First-principles data

r²SCAN+rVV10 gives Cu2BiTl3Te4 [C2/m] an E_form of -0.22 eV/atom. r²SCAN+rVV10 gives TlRbCl2 [P4/mmm] an E_form of -1.73 eV/atom. r2SCAN gives ordered Cs0.5Li0.5H [P4/mmm] an E_form of -0.19 eV/atom. r2SCAN predicts that cadmium selenide [Fm-3m] has an E_form of -0.66 eV/atom. Experimentally, CdSe (hexagonal, P63mc) has a formation enthalpy of -136 kJ/mol. r²SCAN+rVV10 predicts that CsIF2 [C2/m] has an E_form of -2.05 eV/atom. r2SCAN gives RhAgGeO4 [Pnma] an E_form of -1.10 eV/atom. r2SCAN predicts that TaZrN3 [R3c] has an E_form of -1.48 eV/atom. r2SCAN gives Sn2Nb2O7 [I41] an E_form of -2.26 eV/atom.